Computed values

a-HfO2 on a-In2O3, Hf atom (bonded to 6 O at 1.94 to 2.22 Å; 2.4 Å from the defect's centre; 0.7 Å into the amorphous HfO2 from the interface) at an O vacancy (charge +2; 1.3 Å into the amorphous In2O3 from the interface) in a stack
functional: PBEsol ΔSCF on HSE06 geometries
remark: atoms' shifts narrowly missed their lab check; one small model of the interface; includes a wider rearrangement of the stack; the frozen core made Hf's shifts 21% too large in test molecules
Hf 4f chemical shift from the average binding energy in the bulk-like region of the amorphous HfO2 in the absence of the defect: -0.23 eV
Hf 4f core-level shift in the initial-state approximation, relative to the average for atoms inside the amorphous HfO2 in the absence of the defect: -0.23 eV
final-state shift ΔEFS(Hf 4f) vs. the mean line inside a-HfO2 without the defect: 0.00 eV

layered hexagonal (held flat) BeO with Zn on 25% of the cation sites, stress-free, one quasi-random Be36Zn12O48 cell
functional: LDA
remark: not checked against measurements
lattice constant a: 2.837 Å
cell length c: 4.773 Å

Cp adsorbed on Al-terminated D023-ZrAl3(110)
functional: RPBE//rev-vdW-DF2
remark: the same calculation in rev-vdW-DF2 missed its lab check
formation energy with CH4(g) and H2(g) as reference states: 6.13 eV

clean (-111) surface of monoclinic HfO2, one impact of a neutral 25 eV C atom, incidence ⊥ surface, O 0.80 Å off the incident axis at depth 1.2 Å, Hf 1.59 Å off it at depth 1.2 Å, slab T = 0 K, depth from the top host atom (+ below, − above)
functional: r2SCAN molecular dynamics
remark: one trajectory, not a mean
projectile depth after 17.5 fs: 0.69 Å
projectile depth after 20.3 fs: 1.04 Å
projectile depth after 38.9 fs: 3.05 Å
projectile depth after 73 fs: 2.36 Å
projectile depth after 109 fs: 2.46 Å
projectile depth after 203.5 fs: 1.79 Å

Nb(110) with its terrace covered by 7.3 F per nm², etch step *NbOF + *F → NbOF2(g) (the Nb is an adatom, and takes F from the terrace), 1.23 nm^2 surface supercell
functional: r2SCAN+rVV10
remark: a structure isn't fully relaxed; its electronic state is in doubt
interatomic Nb-F distance in the activated complex (bond made by the reaction): 2.10 Å
minimum possible magnitude of the TS imaginary frequency: 93 1/cm

the gas-phase dissociative ionization e⁻ + GaMe3(thf) → GaMe3⁺ + THF + 2 e⁻, thf: tetrahydrofuran
functional: ωB97M-V//ωB97X-D3(BJ)
remark: not checked against measurements
minimum energy thermochemically required for the reaction at 0 K: 9.21 eV

shorted metal-ferroelectric-metal structure of Pca2_1 ZrO2(001) with Ti-terminated TiN(111) as top and bottom electrodes, 8 cation planes thick, rock-salt TiN strained to fit the film, abrupt single-domain model, polarization counted from cubic fluorite, with 1/2 O added and 1/2 H added for each outermost cation at its top interface, polarized toward the top interface, planes counted from the interface that the polarization points away from
functional: r2SCAN+rVV10
remark: not checked against measurements
Fermi-level density of states of cation layer 1: 0.25 per eV per cation
Fermi-level density of states of cation layer 2: 0.017 per eV per cation
Fermi-level density of states of cation layer 3: 0.0021 per eV per cation
Fermi-level density of states of cation layer 4: 0.00027 per eV per cation
Fermi-level density of states of cation layer 5: 0.00033 per eV per cation
Fermi-level density of states of cation layer 6: 0.0034 per eV per cation

bare Cu(110) surface, ordered monolayer of the amine C4H11N (R-NH2 → RNH2*, R = butyl), surface density 3.72 molecules per nm², 1 in each cell
functional: optB88-vdW on rev-vdW-DF2 geometries
remark: not checked against measurements; noisy by about 0.05 eV
work function of the bare surface: 4.75 eV

the reaction NH3* → NH2* + H* on Mo(110) precovered with 1.1 PhMe per nm², 1.75 nm² cell
functional: rev-vdW-DF2
remark: this method missed its lab check on clean surfaces' barriers; any barrier to entering the layer is left out
transition-state energy referenced to the vapour-phase reactant: -0.27 eV

GaAs, Se–N complex (Se_As–N_As), charge +1, Cs symmetry, local vibrational mode: the 3rd highest of 3
functional: r²SCAN
isotopic shift in harmonic frequency on replacing the defect's ¹⁴N with ¹⁵N: -13.7 1/cm

an O vacancy near the interface of amorphous La2O3 on amorphous SiO2, 4.4 Å into the amorphous SiO2 from interface 1, at a site bonded to 2 Si, Fermi level at the VBM of amorphous La2O3, against O2 molecules
functional: HSE06
remark: one site in one model; not checked against measurements
ΔHf (q = 0): 5.47 eV

wurtzite BeO in P63mc, Ru_i diffusion, path: the lowest for long-range travel within one plane, charge +1
functional: PBEsol
remark: a rival form or path lies close; the supercell may bias an open shell's anisotropy; not checked against measurements
dE_m/dε for in-plane biaxial strain, (001) plane (ε > 0 in tension): -64 meV/%
lower limit over orientations of the slope of hopping barrier versus tensile strain, uniaxial loading along [100]: -104 meV/%
upper limit over orientations of the slope of hopping barrier versus tensile strain, uniaxial loading along [100]: 20 meV/%

Cl diffusion along the coherent interface of Rh(111) with Ru(0001), commensurate 1:1 supercell, rotated 0°, with Ru strained -0.6%/-0.6%
functional: RPBE
remark: the same calculation in r2SCAN missed its lab check; an idealized interface
segregation energy, E_seg, with respect to the most stable bulk site in Rh (negative for attraction): -0.13 eV

α-Al2O3 in R-3c, As on O's site, net spin 0 μB at charge +3 and 1 μB at charge +2, in a metastable form at charge +2
functional: HSE06
remark: it has rearranged away from the named sites; one charge is never the lowest (negative U); such energies were too low in their lab check
photon energy of vertical emission on electron capture at charge +3, if radiative: 1.83 eV
vertical defect-to-conduction-band transition energy, initial charge +2: 5.56 eV
vertical transition energy for radiative hole capture, initial charge state +2: 2.55 eV
vertical photoionisation energy for hole release from charge state +3: 6.29 eV

•Si≡O3 defect near the interface of SiO2 on Si-strained Si0.5Ge0.5(001), 3.6 Å into the amorphous SiO2 from interface 2, total charge 0, reaction: Si• + H2S → Si-SH + H
functional: HSE06
remark: one path at one site in one model; not checked against measurements
forward activation energy: 0.19 eV
reverse energy barrier: 0.06 eV
EFS − EIS: 0.13 eV

protonolysis reaction RhCl3 + (CH3)2NNH2 → Rh(CH3N(CH3)NH)Cl2 + HCl in the gas phase
functional: CCSD(T)//ωB97X-D3(BJ)
remark: the same calculation in ωB97M-V missed its lab check on transition metals' reaction enthalpies; a ground state's spin is unsure
ΔH of reaction at 298 K: -132.5 kJ/mol

AlN, Y–O complex (Y_Al–O_N), charge 0, spin 1/2, about C1 symmetry, nucleus: Al with 3 N at 1.90 to 1.92 Å and 1 O at 2.01 Å, with the most spin
functional: r2SCAN on HSE06 geometries
remark: this charge is never the stable one; the isotropic part lacks core polarization
isotropic component of the aluminum-27 hyperfine interaction: 225 MHz
b(²⁷Al) = (A∥ − A_iso)/2: 20.1 MHz

Zr at the [0001] Σ13 (31-40) symmetric tilt grain boundary in hcp Ru, one solute per 0.83 nm² of GB, occupying the Ru site that is most compressed
functional: r²SCAN
remark: this method missed its lab check
segregation energy from substitutional solution in bulk ruthenium (negative when the solute is bound): -0.28 eV

vapor-phase ligand metathesis of VCl4 with SiH2I2 giving VCl3I and SiH2ClI
functional: PBE0-D3(BJ)//ωB97X-D3(BJ)
remark: not checked against measurements
enthalpic barrier at 298 K from infinitely separated reactants along the doublet reaction path: 80.2 kJ/mol

W2C in P-31m, N_i diffusion, host C pushed off its site and replaced by N in the relaxed initial state
functional: r²SCAN
remark: not checked against measurements; the lowest interstitial has a host atom off its site, which may take a high barrier to reach; in the undisturbed crystal it would dissolve less, bind to vacancies more strongly and perhaps move faster; reaching this path from the most stable site may cost more
migration energy for three-dimensional diffusion excluding zero-point energy: 2.01 eV
ZPE-corrected migration barrier for 3D diffusion: 2.00 eV

interstitial O near the interface of orthorhombic Hf0.5Zr0.5O2(100) on amorphous Al2O3, 0.6 Å into the orthorhombic Hf0.5Zr0.5O2 from interface 1, bonded to 1 Al + 1 Hf + 1 O + 1 Zr at charge +2, bonded to 1 Al + 1 Hf + 1 Zr at charge -2, Fermi level at the VBM of orthorhombic Hf0.5Zr0.5O2, against O2 molecules
functional: HSE06
remark: one site in one model; not checked against measurements
ΔHf (q = +1): 0.17 eV
ΔHf (q = 0): 1.11 eV

a shorted capacitor of tetragonal (P4mm) PbTiO3 (001) between SrO-ended SrRuO3(001) electrodes, 17 cation planes thick, ending in TiO2, cubic perovskite SrRuO3 strained to fit the film, abrupt single-domain model, with Nb in place of all the outermost cations at its top interface, polarized away from the top interface, planes counted from the interface that the polarization points away from
functional: r2SCAN+rVV10
remark: not checked against measurements
cation ⟨q_Bader⟩ in cation layer 1: 2.85 e
cation ⟨q_Bader⟩ in cation layer 2: 1.43 e
cation ⟨q_Bader⟩ in cation layer 3: 2.29 e
cation ⟨q_Bader⟩ in cation layer 4: 1.43 e
cation ⟨q_Bader⟩ in cation layer 5: 2.29 e
cation ⟨q_Bader⟩ in cation layer 6: 1.43 e

Si, complex formed by interstitial vanadium and Au at a substitutional site, charge +1, spin 1/2, about C2v symmetry, nucleus: Au with 4 Si at 2.40 to 2.46 Å and 1 V at 2.75 Å, part of the defect, 2.75 Å from the atom with the most spin
functional: PBEsol on HSE06 geometries
remark: transition-metal guests' couplings missed their lab check; the ground state is unsure; may be spin-contaminated; rough, as it's sensitive to the k-mesh; the orbital term is left out, and may be large
isotropic hyperfine parameter a for ¹⁹⁷Au: 1.87 MHz
b(¹⁹⁷Au) (A∥ = A_iso + 2b): -7.18 MHz

Na-doped, O-deficient tetragonal Hf0.5Zr0.5O2 (P42/nmc) with Na on 6.25% of cation sites and compensating vacancies on 4.69% of O sites, fully relaxed, single Hf15Zr15Na2O61 SQS
functional: r²SCAN
remark: not checked against measurements; the tetragonal cell is distorted, and is tetragonal only on average; the atoms moved further after the cell was relaxed, which leaves some stress
calculated Eg (counting any defect levels): 4.4 eV